Calculations on B2 ScRu with PET-OMat-S (machine-learned potential) yield a shear modulus (Hill average) of 44.41 GPa, a Young's modulus (Hill average) of 120.2 GPa, an elastic constant C11 of 214.1 GPa, an elastic constant C12 of 98.25 GPa, an elastic constant C44 of 37.14 GPa and a Poisson's ratio (Hill average) of 0.354. In the lab, ScRu (Pm-3m) shows a Young's modulus of 155 GPa (B2).
Calculations on BaLiBi [P6₃/mmc] with DFT (PBEsol) yield a shear modulus (Hill average) of 22.98 GPa, a Young's modulus (Hill average) of 54.84 GPa, an elastic constant C11 of 66.61 GPa, an elastic constant C12 of 12.08 GPa and an elastic constant C13 of 19.16 GPa.